Relaxed structures from a DFT study of interstitial H near the interface of amorphous Al2O3 on bixbyite In2O3(001)

They can include metastable forms and reference structures, such as a clean host or a free molecule. Learned potentials proposed many of the starting structures, and made any amorphous part.

A periodic cell (Al44HIn48O138, charge -1), relaxed in HSE06:
231
Lattice="10.1571 0 0 0 10.1571 0 0 0 26.5713" pbc="T T T"
O 9.54 3.217 -0.001
O 6.37 3.906 0.261
O 1.897 4.492 0.28
O 3.828 9.49 0.396
In 2.639 7.768 0.952
In 7.843 2.652 1.123
In 0.031 4.959 1.066
In 7.568 7.75 1.119
In 0.176 9.82 1.055
In 2.672 2.784 1.243
In 5.263 0.566 1.257
In 5.338 5.405 1.299
O 9.287 1.224 2.111
O 6.283 9.081 2.145
O 1.148 6.417 2.155
O 4.144 4.038 2.268
O 3.975 6.783 2.35
O 1.674 9.164 2.432
O 8.714 4.122 2.488
O 6.779 6.339 2.546
O 9.035 8.649 2.472
O 3.633 1.34 2.568
O 6.47 1.707 2.654
O 1.349 3.615 2.705
In 7.8 0.105 3.328
In 2.614 5.238 3.319
In 0.449 7.759 3.647
In 9.95 2.663 3.682
In 5.495 7.755 3.669
In 4.886 2.674 3.77
In 2.635 0.149 3.995
In 7.774 5.22 4.065
O 6.417 3.677 4.835
O 9.087 6.805 4.817
O 3.986 8.725 4.768
O 8.721 1.265 4.876
O 1.324 1.695 4.851
O 3.633 4.137 4.931
O 1.706 6.357 4.888
O 6.768 9.183 4.868
O 6.3 6.435 5.249
O 1.23 9.106 5.221
O 4.075 1.331 5.293
O 9.184 4.03 5.268
In 0.134 0.495 6.229
In 2.666 2.704 6.234
In 7.757 2.693 6.231
In 5.199 4.897 6.245
In 0.14 5.585 6.226
In 2.653 7.776 6.218
In 7.734 7.777 6.216
In 5.21 9.965 6.212
O 6.324 1.36 7.19
O 1.252 4.052 7.216
O 4.079 6.44 7.207
O 9.162 9.121 7.183
O 1.7 1.285 7.597
O 9.102 1.729 7.646
O 6.783 4.125 7.565
O 8.718 6.365 7.563
O 6.392 8.755 7.631
O 3.626 9.203 7.552
O 4.01 3.667 7.688
O 1.32 6.817 7.653
In 7.738 0.17 8.407
In 2.669 5.248 8.44
In 0.486 2.707 8.77
In 5.563 2.71 8.782
In 4.848 7.797 8.756
In 9.938 7.791 8.764
In 2.67 0.171 9.113
In 7.759 5.251 9.097
O 6.405 6.832 9.841
O 6.784 1.296 9.944
O 4.01 1.736 9.937
O 9.109 3.674 9.874
O 1.319 8.766 9.891
O 8.716 9.22 9.934
O 1.7 4.136 9.986
O 3.623 6.395 9.968
O 6.363 4.075 10.307
O 9.185 6.442 10.333
O 4.08 9.162 10.32
O 1.248 1.373 10.361
In 5.189 0.543 11.334
In 7.777 2.724 11.287
In 0.136 4.893 11.309
In 5.244 5.619 11.287
In 2.678 7.832 11.31
In 7.719 7.805 11.282
In 0.115 10.009 11.306
In 2.679 2.696 11.351
O 4.131 4.052 12.167
O 6.289 9.154 12.232
O 9.168 1.383 12.376
O 1.232 6.441 12.362
O 6.415 1.825 12.638
O 8.749 4.133 12.638
O 6.799 6.38 12.604
O 9.093 8.785 12.63
O 1.351 3.666 12.743
O 4.031 6.886 12.686
O 1.684 9.208 12.651
O 3.626 1.317 12.843
In 7.671 0.143 13.44
In 2.738 5.281 13.394
In 0.389 7.772 13.799
In 4.923 2.733 13.874
In 9.994 2.741 13.918
In 5.521 7.751 13.944
In 7.875 5.322 14.154
In 2.57 0.071 14.288
O 3.809 4.228 14.805
O 8.918 6.996 14.859
O 6.997 8.956 14.88
O 4.183 9.064 14.989
O 1.067 1.432 15.062
O 6.729 3.579 15.094
O 8.683 1.136 15.199
O 5.817 1.249 15.216
O 6.115 6.139 15.248
O 9.352 4.178 15.326
O 2.204 6.301 15.259
O 1.106 8.939 15.405
Al 7.264 2.014 15.802
Al 8.014 8.079 15.961
Al 4.79 0.145 16.104
Al -0.001 0.184 16.084
O 3.347 1.169 16.23
Al 6.062 4.748 16.278
Al 3.082 4.923 16.292
O 1.61 3.879 16.399
Al 1.933 2.107 16.716
Al 0.063 4.771 16.724
Al 1.718 7.266 16.7
O 9.164 9.064 16.914
O 4.653 4.096 17.113
O 0.143 6.502 17.173
O 7.49 4.885 17.407
O 7.073 7.608 17.364
O 0.655 1.094 17.511
O 7.322 2.083 17.563
O 5.583 9.916 17.604
O 2.876 6.104 17.655
O 1.503 8.504 18
O 9.792 3.952 18.324
Al 8.024 3.48 18.447
Al 7.607 6.334 18.421
Al 9.903 8.149 18.358
O 2.477 2.805 18.451
Al 4.198 3.225 18.576
Al 5.88 8.314 18.617
Al 6.533 0.839 18.736
O 4.16 8.004 18.987
Al 0.793 0.735 19.253
O 5.035 1.841 19.385
Al 1.138 3.615 19.369
Al 3.374 6.233 19.425
O 6.231 6.619 19.415
O 8.943 6.955 19.429
Al 2.619 8.73 19.366
O 6.899 9.436 19.572
O 9.793 9.562 19.579
O 2.483 0.295 19.723
O 6.97 3.953 19.747
O 4.335 4.589 19.657
O 7.749 1.498 20.04
O 0.327 2.215 20.148
O 1.954 4.884 20.278
O 2.089 7.332 20.27
Al 5.959 5.358 20.629
Al 8.308 9.83 20.656
Al 3.925 1.036 20.813
Al 6.496 2.601 20.929
O 4.26 6.253 21.246
Al 8.643 6.804 21.259
Al 3.694 4.289 21.428
Al 9.264 2.298 21.532
O 3.096 2.515 21.517
O 5.53 1.273 21.734
Al 1.76 6.232 21.68
H 5.776 8.376 21.732
O 5.467 3.981 21.806
O 7.327 5.746 21.763
O 8.121 8.403 21.79
O 3.66 9.585 21.787
O 9.208 0.584 21.993
O 10.129 6.128 21.985
O 7.768 2.973 22.121
Al 4.216 7.798 22.244
O 0.159 3.415 22.464
O 2.509 4.694 22.732
Al 1.827 2.886 22.826
O 2.507 7.416 22.869
O 1.476 1.014 23.003
Al 6.946 4.242 23.111
Al 2.897 0.002 23.236
Al 6.814 8.281 23.171
Al 10.141 0.102 23.399
Al 10.001 4.976 23.374
Al 5.703 1.189 23.477
O 5.13 7.683 23.794
O 6.862 10.024 23.932
O 0.143 8.6 23.953
O 4.084 0.938 24.143
O 8.464 4.729 24.141
O 6.155 2.719 24.193
O 6.122 5.339 24.245
O 7.912 7.455 24.368
O 0.869 5.918 24.549
Al 1.786 7.712 24.525
O 1.592 3.195 24.605
O 2.487 9.365 24.705
O 9.447 1.055 24.786
Al 4.814 6.345 24.969
Al 2.303 4.891 25.18
Al 7.518 5.898 25.179
Al 7.867 0.324 25.34
O 4.081 4.584 25.353
Al 9.432 7.821 25.351
O 3.086 6.789 25.546
Al 0.428 2.26 25.572
Al 5.245 3.264 25.596
Al 3.209 0.482 25.773
O 8.576 9.15 26.304
O 6.041 6.692 26.354
O 0.837 8.113 26.358
O 6.92 1.122 26.535
O 1.555 1.193 26.541
O 4.181 2 26.456
O 8.783 6.37 26.499

A periodic cell (Al44HIn48O138, charge -1), relaxed in HSE06:
231
Lattice="10.1571 0 0 0 10.1571 0 0 0 26.5713" pbc="T T T"
O 9.559 3.22 0.004
O 6.392 3.996 0.241
O 1.899 4.483 0.16
O 3.853 9.465 0.391
H 3.671 6.357 0.49
In 7.842 2.708 1.127
In 0.092 4.959 1.066
In 7.601 7.74 1.132
In 2.698 7.752 1.114
In 0.226 9.816 1.053
In 2.725 2.838 1.21
In 5.28 0.558 1.27
In 5.218 5.54 1.261
O 9.32 1.23 2.1
O 1.163 6.411 2.203
O 6.316 9.088 2.151
O 4.165 4.056 2.262
O 8.748 4.131 2.493
O 6.77 6.346 2.51
O 9.072 8.657 2.468
O 1.704 9.175 2.452
O 3.651 1.353 2.563
O 6.493 1.726 2.644
O 1.38 3.639 2.671
O 3.982 6.819 2.792
In 7.832 0.123 3.312
In 2.643 5.25 3.397
In 9.98 2.68 3.662
In 0.459 7.765 3.673
In 4.906 2.702 3.755
In 5.541 7.785 3.757
In 2.667 0.18 4.014
In 7.781 5.239 4.038
O 6.433 3.7 4.831
O 9.086 6.822 4.82
O 8.743 1.285 4.867
O 1.344 1.722 4.851
O 1.687 6.37 4.946
O 4.015 8.817 4.853
O 6.808 9.216 4.883
O 3.65 4.144 4.96
O 1.24 9.129 5.224
O 4.104 1.385 5.304
O 9.2 4.047 5.261
O 6.354 6.445 5.287
In 0.145 0.517 6.219
In 2.684 2.72 6.245
In 7.775 2.715 6.214
In 5.218 4.917 6.246
In 0.139 5.596 6.237
In 2.666 7.802 6.224
In 7.76 7.8 6.229
In 5.223 10.005 6.231
O 6.345 1.386 7.196
O 1.261 4.066 7.226
O 4.095 6.46 7.208
O 9.184 9.141 7.195
O 1.708 1.3 7.599
O 9.111 1.747 7.642
O 6.797 4.136 7.566
O 8.736 6.382 7.577
O 6.408 8.781 7.643
O 3.635 9.222 7.585
O 4.022 3.691 7.705
O 1.337 6.836 7.678
In 7.755 0.189 8.404
In 2.677 5.266 8.436
In 0.493 2.721 8.762
In 5.573 2.725 8.777
In 4.857 7.815 8.752
In 9.95 7.803 8.768
In 2.671 0.184 9.117
In 7.764 5.263 9.092
O 6.408 6.841 9.836
O 6.79 1.305 9.945
O 4.016 1.747 9.937
O 9.113 3.681 9.872
O 1.32 8.782 9.902
O 8.719 9.233 9.938
O 1.706 4.147 9.989
O 3.631 6.405 9.97
O 6.369 4.085 10.309
O 9.183 6.452 10.339
O 4.081 9.171 10.335
O 1.246 1.385 10.363
In 5.193 0.551 11.321
In 2.676 2.703 11.338
In 7.778 2.731 11.278
In 0.134 4.896 11.296
In 5.242 5.626 11.272
In 2.679 7.84 11.299
In 7.718 7.811 11.27
In 0.114 10.017 11.301
O 4.132 4.055 12.16
O 6.287 9.157 12.223
O 1.229 6.444 12.338
O 9.167 1.388 12.374
O 6.415 1.829 12.632
O 8.749 4.136 12.633
O 6.793 6.386 12.597
O 9.087 8.79 12.63
O 1.351 3.667 12.745
O 4.023 6.889 12.681
O 1.674 9.206 12.653
O 3.616 1.325 12.84
In 7.668 0.144 13.423
In 2.731 5.285 13.368
In 4.913 2.744 13.848
In 0.382 7.758 13.777
In 9.988 2.745 13.906
In 5.513 7.756 13.919
In 7.862 5.322 14.14
In 2.558 0.073 14.27
O 3.818 4.258 14.794
O 8.907 6.993 14.849
O 6.976 8.966 14.866
O 4.161 9.057 14.975
O 1.048 1.417 15.058
O 6.712 3.578 15.075
O 8.666 1.131 15.191
O 5.79 1.256 15.199
O 6.103 6.147 15.235
O 2.13 6.285 15.221
O 9.335 4.174 15.319
O 1.094 8.911 15.405
Al 7.244 2.008 15.78
Al 7.991 8.077 15.934
Al 4.771 0.144 16.076
Al 10.134 0.174 16.073
O 3.327 1.16 16.23
Al 6.019 4.743 16.243
Al 3.05 4.929 16.262
O 1.595 3.871 16.396
Al 1.675 7.302 16.64
Al 1.909 2.091 16.708
Al 0.05 4.776 16.707
O 9.135 9.058 16.899
O 4.624 4.086 17.102
O 0.122 6.505 17.176
O 7.046 7.611 17.339
O 7.451 4.884 17.379
O 0.625 1.08 17.506
O 7.297 2.068 17.545
O 2.872 6.136 17.595
O 5.569 9.913 17.572
O 1.462 8.53 17.962
O 9.755 3.94 18.296
Al 9.872 8.13 18.335
O 2.446 2.774 18.44
Al 7.989 3.481 18.402
Al 7.567 6.329 18.387
Al 4.163 3.208 18.552
Al 5.85 8.313 18.564
Al 6.505 0.826 18.712
O 4.138 8.016 18.95
Al 0.754 0.699 19.244
Al 1.088 3.575 19.336
Al 2.586 8.72 19.307
O 5.005 1.821 19.374
Al 3.377 6.244 19.356
O 6.185 6.601 19.38
O 8.886 6.959 19.411
O 4.281 4.583 19.629
O 6.822 9.418 19.577
O 9.74 9.531 19.576
O 2.448 0.265 19.736
O 6.916 3.91 19.702
O 7.712 1.454 20.03
O 0.283 2.181 20.126
O 1.88 4.848 20.239
O 2.052 7.288 20.159
Al 5.927 5.322 20.588
Al 8.245 9.834 20.641
Al 3.923 1.024 20.78
Al 6.464 2.579 20.906
O 4.245 6.286 21.18
Al 8.552 6.788 21.221
Al 3.652 4.27 21.392
Al 9.239 2.267 21.522
O 3.081 2.497 21.483
Al 1.635 6.195 21.559
O 5.527 1.247 21.738
O 7.301 5.68 21.697
O 5.422 3.96 21.767
O 7.913 8.381 21.764
O 3.742 9.534 21.752
O 10.034 6.112 21.932
O 9.184 0.543 21.991
O 7.739 2.944 22.087
Al 3.981 7.74 22.193
O 0.128 3.404 22.427
O 2.465 4.707 22.673
O 2.301 7.477 22.677
Al 1.798 2.873 22.781
O 1.501 0.987 22.938
Al 6.94 4.216 23.089
Al 2.946 0.013 23.199
Al 6.971 8.312 23.322
Al 0.007 0.112 23.399
Al 9.948 4.969 23.356
O 5.268 7.762 23.405
Al 5.741 1.196 23.488
O 0.134 8.621 23.963
O 6.927 10.036 23.975
O 4.12 0.928 24.13
O 8.433 4.674 24.14
O 6.149 5.395 24.132
O 6.181 2.731 24.188
O 8.01 7.398 24.391
Al 1.762 7.703 24.424
O 1.598 3.19 24.537
O 0.769 5.945 24.512
O 2.549 9.324 24.636
O 9.492 1.083 24.774
Al 4.842 6.282 24.859
Al 2.351 4.918 25.046
O 3.126 6.655 24.952
Al 7.514 5.855 25.214
O 4.127 4.516 25.303
Al 7.949 0.344 25.388
Al 9.522 7.744 25.39
Al 0.47 2.292 25.578
Al 5.281 3.238 25.627
Al 3.228 0.445 25.765
O 6.092 6.729 26.226
O 0.953 8.061 26.34
O 8.655 9.134 26.304
O 6.957 1.146 26.539
O 1.594 1.182 26.504
O 4.224 1.968 26.457
O 8.814 6.347 26.529

A periodic cell (Al88HIn96O276, charge +1), relaxed in HSE06:
461
Lattice="10.1571 10.1571 0 -10.1571 10.1571 0 0 0 26.5713" pbc="T T T"
O -8.596 11.264 0.035
O -3.748 3.956 0.203
O 1.919 4.478 0.164
O 3.977 9.488 0.173
O -3.683 14.165 0.17
O 1.933 14.624 0.241
O -6.285 9.473 0.358
In 0.068 4.891 1.032
In 2.495 7.522 0.971
In -7.482 7.765 0.956
In -2.299 2.679 1.143
In -2.545 7.747 1.148
In 0.206 9.832 1.083
In -2.286 12.841 1.133
In 0.08 15.102 1.082
In 0.2 19.958 1.104
In 2.704 2.793 1.22
In 5.319 5.42 1.25
In 7.597 7.738 1.162
In -4.801 5.426 1.283
In -4.875 10.72 1.253
In 5.332 10.791 1.257
In 2.705 12.954 1.251
O -0.865 1.22 2.114
O -3.837 9.086 2.13
O 6.267 9.095 2.109
O -0.838 11.389 2.103
O 1.193 16.569 2.146
O 1.118 6.359 2.16
O -5.979 14.184 2.245
O 4.186 14.18 2.248
O -6.15 6.776 2.333
O 3.956 6.76 2.315
O 1.748 9.104 2.343
O -8.447 9.137 2.431
O -1.419 4.122 2.475
O -3.355 6.337 2.527
O -1.073 8.656 2.471
O 3.666 11.44 2.495
O -6.499 11.49 2.549
O -1.417 14.287 2.485
O -3.4 16.491 2.528
O -1.102 18.799 2.49
O -3.661 11.878 2.628
O 1.358 3.611 2.652
O 6.503 11.895 2.659
O 1.372 13.778 2.687
In -2.337 10.276 3.333
In 7.822 10.266 3.347
In 2.647 15.396 3.332
In 2.636 5.189 3.356
In -0.183 2.658 3.688
In 0.46 7.738 3.666
In -4.635 7.76 3.676
In 5.504 7.752 3.666
In -0.181 12.828 3.695
In 0.48 17.898 3.665
In -5.247 12.82 3.77
In 4.908 12.835 3.78
In -7.495 10.304 3.997
In 2.664 10.281 3.972
In -2.365 5.214 4.065
In -2.377 15.374 4.064
O 3.993 8.709 4.747
O 1.347 1.697 4.838
O -1.059 6.795 4.813
O -6.152 8.718 4.759
O 6.774 9.174 4.843
O 1.357 11.835 4.817
O -3.723 13.829 4.827
O 6.44 13.835 4.832
O -1.059 16.952 4.804
O 3.652 4.117 4.923
O 1.718 6.346 4.874
O -3.367 9.182 4.854
O -1.411 11.426 4.865
O 8.742 11.422 4.876
O 3.654 14.283 4.913
O 1.725 16.508 4.887
O -3.839 6.431 5.233
O 6.31 6.43 5.232
O -8.906 9.106 5.213
O 1.247 9.099 5.173
O 4.091 11.474 5.247
O -0.951 4.024 5.253
O -6.063 11.48 5.281
O -0.957 14.184 5.259
In 0.153 0.49 6.232
In -2.382 2.692 6.238
In 2.685 2.689 6.246
In 0.148 5.573 6.238
In -7.487 7.775 6.225
In -2.408 7.772 6.22
In 2.668 7.766 6.217
In 7.748 7.771 6.214
In -4.931 9.96 6.215
In 5.223 9.962 6.208
In 0.155 10.645 6.219
In -2.384 12.848 6.235
In 2.683 12.85 6.228
In 5.22 15.055 6.25
In 0.15 15.736 6.233
In -4.939 15.049 6.25
O 1.268 4.043 7.215
O -6.062 6.436 7.199
O 4.09 6.433 7.196
O -0.971 9.114 7.168
O -3.817 11.513 7.18
O 6.333 11.515 7.173
O 1.27 14.198 7.2
O -0.984 19.274 7.171
O -6.516 9.202 7.547
O 3.635 9.201 7.531
O -1.04 1.726 7.642
O -3.357 4.123 7.56
O -1.427 6.358 7.558
O 1.332 6.812 7.638
O -3.749 8.75 7.622
O 6.401 8.751 7.613
O -8.445 11.434 7.591
O 1.715 11.431 7.573
O -1.037 11.877 7.631
O -3.361 14.278 7.558
O -1.429 16.517 7.552
O 1.331 16.968 7.647
O -6.133 13.818 7.679
O 4.026 13.816 7.667
In 2.681 5.24 8.442
In -2.402 10.323 8.402
In 7.749 10.324 8.401
In 2.683 15.399 8.436
In 0.495 2.703 8.776
In -5.296 7.794 8.757
In -0.207 7.784 8.764
In 4.859 7.793 8.751
In -4.584 12.86 8.781
In 0.495 12.859 8.761
In 5.574 12.865 8.78
In -0.209 17.944 8.762
In -2.387 5.248 9.101
In -7.479 10.324 9.115
In 2.677 10.322 9.104
In -2.392 15.406 9.094
O -3.741 6.828 9.835
O 6.412 6.829 9.83
O -1.037 3.672 9.879
O 1.33 8.759 9.883
O -1.432 9.212 9.925
O 8.724 9.217 9.924
O -3.364 11.446 9.933
O 6.795 11.452 9.931
O -6.141 11.893 9.938
O 4.015 11.892 9.924
O -1.044 13.825 9.861
O 1.326 18.922 9.888
O 1.71 4.131 9.99
O 3.633 6.389 9.961
O 1.706 14.286 9.973
O 3.634 16.548 9.96
O -3.786 4.074 10.303
O -0.96 6.437 10.331
O -6.072 9.158 10.315
O 4.086 9.158 10.306
O 1.253 11.522 10.343
O -3.792 14.228 10.301
O -0.968 16.596 10.322
O 1.256 1.37 10.359
In -2.368 2.726 11.284
In 0.148 4.891 11.316
In -4.906 5.618 11.282
In 5.249 5.614 11.28
In -7.476 7.83 11.301
In -2.431 7.795 11.278
In 2.683 7.827 11.302
In 7.724 7.804 11.271
In 0.12 10.002 11.296
In -4.962 10.694 11.325
In 5.196 10.701 11.318
In 2.678 12.847 11.338
In -2.375 12.876 11.277
In 0.136 15.044 11.295
In 0.117 20.166 11.302
In 2.681 2.692 11.355
O -3.867 9.143 12.219
O 6.293 9.156 12.218
O -6.021 14.206 12.181
O 4.129 14.21 12.159
O 1.233 16.596 12.338
O -0.977 1.386 12.379
O 1.244 6.436 12.361
O -0.982 11.533 12.367
O -3.354 6.373 12.606
O -1.061 8.775 12.628
O 1.679 9.201 12.648
O -3.738 11.969 12.626
O 6.418 11.989 12.618
O -1.407 14.285 12.625
O -3.356 16.537 12.592
O -1.064 18.942 12.624
O -1.389 4.132 12.654
O -6.13 6.885 12.681
O 4.032 6.886 12.68
O -8.477 9.203 12.66
O 1.352 13.816 12.736
O 1.373 3.665 12.769
O 3.624 11.481 12.833
O -6.54 11.479 12.852
In 2.753 5.283 13.407
In -2.48 10.292 13.418
In 7.675 10.308 13.424
In 2.727 15.44 13.375
In 0.391 7.758 13.793
In 4.923 12.921 13.837
In 0.394 17.921 13.783
In -0.156 2.744 13.93
In -4.647 7.76 13.927
In 5.526 7.758 13.917
In -5.232 12.895 13.851
In -0.169 12.895 13.904
In -2.283 15.477 14.14
In -2.271 5.325 14.161
In -7.604 10.234 14.288
In 2.563 10.232 14.263
O 3.913 4.314 14.839
O 3.813 14.42 14.802
O -1.233 17.151 14.847
O -1.23 6.991 14.88
O -3.175 8.966 14.864
O 6.988 8.97 14.864
O -6 9.07 14.987
O 4.181 9.082 14.969
O 1.063 1.427 15.097
O -3.424 3.611 15.086
O 1.058 11.571 15.063
O -3.442 13.722 15.061
O 6.137 6.162 15.243
O -1.483 11.285 15.191
O 8.681 11.297 15.198
O -4.371 11.409 15.212
O 5.818 11.453 15.175
O 2.123 16.447 15.244
O -4.034 6.175 15.259
O 2.157 6.281 15.262
O -0.821 14.328 15.313
O -0.786 4.168 15.37
O 1.119 8.911 15.421
O 1.094 19.069 15.437
Al -2.911 12.157 15.78
Al 7.27 12.196 15.784
Al -2.172 8.077 15.94
Al 8.005 8.074 15.925
Al 4.794 10.346 16.042
Al -0.018 0.184 16.099
Al -5.398 10.311 16.097
Al -0.016 10.335 16.077
O 3.346 11.343 16.241
Al -4.175 14.881 16.205
Al -4.122 4.767 16.26
Al 3.101 4.963 16.308
O -6.826 11.336 16.29
Al 3.04 15.093 16.272
O 1.653 3.894 16.449
O 1.585 14.031 16.408
Al 1.727 7.325 16.665
Al 1.91 12.253 16.706
Al 0.033 14.933 16.709
Al 1.645 17.455 16.665
Al 1.915 2.106 16.763
Al 0.1 4.781 16.751
O -1.016 9.058 16.901
O -1.031 19.223 16.914
O 4.632 14.274 17.114
O 0.186 6.511 17.223
O -5.524 14.247 17.164
O 0.083 16.663 17.198
O 7.053 7.623 17.34
O -2.682 4.906 17.403
O -3.103 7.628 17.364
O -2.731 15.022 17.359
O 0.629 1.08 17.546
O 5.655 9.986 17.51
O 0.629 11.242 17.516
O -2.861 12.214 17.549
O 3.034 6.233 17.615
O -4.609 9.904 17.594
O 7.338 12.266 17.553
O 2.823 16.271 17.634
O 1.465 8.551 17.99
O 1.429 18.638 18.032
Al -0.281 8.146 18.329
O -0.419 14.094 18.299
Al -0.339 18.272 18.345
Al -2.128 3.513 18.421
O -0.355 3.971 18.376
Al -2.572 6.35 18.404
Al -2.187 13.64 18.395
Al -2.695 16.452 18.376
O 2.425 2.801 18.53
Al 5.884 8.429 18.463
O 2.445 12.938 18.452
Al 4.164 13.364 18.541
Al -4.32 8.309 18.579
Al -6.012 13.384 18.608
Al -3.662 10.985 18.709
Al 6.543 11.026 18.703
O 4.2 8.218 18.933
O -6.027 7.97 18.973
O 5.952 6.496 19.233
Al 3.811 6.419 19.306
Al -7.571 8.692 19.34
Al 2.598 8.76 19.301
Al -9.406 10.84 19.28
Al 0.744 10.879 19.258
Al 1.079 13.751 19.323
O -3.935 6.615 19.423
O -1.251 6.974 19.439
O -5.148 11.987 19.398
O 5.007 11.974 19.355
Al 3.321 16.35 19.389
O -1.39 17.1 19.427
Al 1.099 3.577 19.477
O -3.35 9.426 19.59
O 6.835 9.427 19.562
O -0.418 9.541 19.597
O -0.43 19.669 19.614
O -3.213 3.919 19.726
O 4.199 4.586 19.719
O -3.257 14.078 19.708
O 4.287 14.716 19.654
O -7.702 10.395 19.756
O 2.436 10.444 19.775
O -2.445 11.62 20.04
O 7.712 11.607 20.043
O 0.284 2.155 20.203
O 2.223 7.28 20.159
O 0.286 12.364 20.154
O 1.866 15.044 20.221
O 2.11 17.474 20.315
O 1.817 4.726 20.626
Al -4.22 5.312 20.586
Al -1.933 9.849 20.642
Al -4.256 15.449 20.615
Al 8.229 9.845 20.652
Al 3.945 11.189 20.747
Al -6.232 11.14 20.773
Al -3.704 12.724 20.906
Al 6.52 12.737 20.921
O -5.877 6.232 21.224
O 4.395 6.37 21.197
Al -1.641 6.814 21.233
Al -1.611 16.947 21.242
Al 3.705 14.4 21.421
Al 3.602 4.189 21.478
Al 1.587 6.317 21.475
Al -0.931 12.43 21.534
O -7.084 12.563 21.494
O 3.108 12.636 21.506
Al -0.855 2.26 21.621
Al 1.654 16.311 21.635
O -2.864 5.688 21.738
O -4.631 11.371 21.739
O 5.549 11.392 21.72
O -2.885 15.861 21.7
O -2.294 8.394 21.788
O 7.876 8.378 21.793
O -6.407 9.465 21.774
O 3.741 9.507 21.769
O -4.741 14.098 21.787
O 5.464 14.099 21.79
O -0.128 6.184 21.969
O -1.002 10.701 22.006
O 9.148 10.683 22.038
O -0.122 16.277 21.98
O -2.365 2.968 22.111
O -2.431 13.116 22.099
Al -6.177 7.693 22.187
Al 4.017 7.744 22.214
O 0.119 13.549 22.488
O 0.206 3.376 22.562
O 2.473 14.823 22.663
O 2.403 7.3 22.806
Al 1.802 13.023 22.777
Al 1.873 2.741 22.874
O -8.675 11.04 22.911
O 1.468 11.144 22.905
O 2.396 17.496 22.873
Al -3.199 4.262 23.075
O 2.765 4.4 23.051
Al -3.26 14.388 23.085
Al -7.222 10.093 23.206
Al 2.923 10.203 23.154
Al -3.246 8.333 23.331
Al 6.938 8.302 23.342
Al -0.004 0.028 23.399
Al -0.167 4.981 23.357
Al -0.005 10.244 23.383
Al -0.221 15.113 23.379
O -4.946 7.724 23.489
O 5.217 7.765 23.529
Al -4.457 11.36 23.482
Al 5.738 11.368 23.462
O 0.128 8.574 23.934
O -3.276 10.047 23.989
O 6.875 10.025 23.994
O 0.108 18.691 23.968
O -1.696 4.745 24.134
O -6.072 11.056 24.123
O 4.092 11.139 24.08
O -1.749 14.847 24.146
O -4.021 5.383 24.191
O -4.035 12.904 24.176
O 6.186 12.892 24.174
O -4.052 15.553 24.183
O -2.222 7.447 24.432
O -2.215 17.551 24.442
O 0.969 5.809 24.492
Al 1.789 7.696 24.525
O 0.857 16 24.545
O 2.493 9.398 24.611
O 1.659 13.277 24.573
Al 1.752 17.837 24.555
O 1.667 2.919 24.663
O -7.673 9.332 24.68
O -0.676 0.992 24.789
O -0.666 11.212 24.775
Al -5.33 6.347 24.899
Al 4.834 6.363 24.931
Al 2.351 4.621 24.971
Al 2.314 14.997 25.133
Al -2.646 5.866 25.218
Al -2.666 15.974 25.248
O 4.095 14.734 25.262
Al -0.717 7.827 25.379
Al -2.239 10.527 25.377
Al 7.915 10.48 25.386
Al -0.712 17.927 25.416
O 4.127 4.653 25.46
O 3.247 7.035 25.514
O 3.135 16.957 25.472
Al 0.432 2.152 25.63
Al 0.461 12.415 25.566
Al -4.886 13.442 25.612
Al 5.268 13.443 25.564
Al 3.186 10.754 25.662
Al -6.948 10.619 25.76
H 4.336 8.803 26.163
O -4.125 6.71 26.297
O 6.034 6.751 26.31
O 0.874 8.055 26.283
O 8.6 9.131 26.337
O -1.529 9.178 26.324
O 0.871 18.207 26.344
O -5.955 12.164 26.429
O 4.206 12.163 26.423
O -0.615 3.172 26.548
O -1.357 6.364 26.509
O -3.219 11.336 26.528
O 1.6 11.326 26.52
O 6.949 11.313 26.533
O -1.371 16.49 26.542
O -0.576 13.369 26.563
